Calculated properties

crystal; system; theory; remark; net number of Sc atoms deposited per unit area per cycle at 100 °C [atoms/nm²]; net number of Sc atoms deposited per unit area per cycle at 200 °C [atoms/nm²]; net number of Sc atoms deposited per unit area per cycle at 300 °C [atoms/nm²]; net number of Sc atoms deposited per unit area per cycle at 400 °C [atoms/nm²]
thermal ALD of ScSi on Sc/Si-terminated ScSi(010) (axes c < a < b) from Sc(Me-amd)3, then SiH4; doses: 10 Pa for 2 s then 100 Pa for 10 s, with 5 s purges, Me-amd: N,N'-dimethylacetamidinate; a mean-field microkinetic model on r2SCAN+rVV10//rev-vdW-DF2 (worse than guessing on published processes); "this model missed its lab check; the model has no silicide that is richer in Si; the model has no sink for the precursor's carbon, so any that stays limits growth; no growth of ScSi, with solid SiC favoured; that may be false, as this functional puts deposition too far uphill"; 0.00; 0.00; 0.00; 0.0053